Computed values

1. zinc-blende mercuric selenide: r²SCAN lattice parameter a 6.188 Å [observed: a = 6.085 Å (tiemannite, synthetic, X-ray diffraction)]